Computed values

When a Zn atom (bonded to 4 O at 1.92 to 2.12 Å) in amorphous InGaZnO4 (cooled at 270 K/ps) (defect-free, quenched sample 5) is calculated with LAK on r2SCAN geometries (remark: such values missed their lab check; a learned potential made the glass), the quadrupole coupling C_Q of ⁶⁷Zn is 25.3 MHz.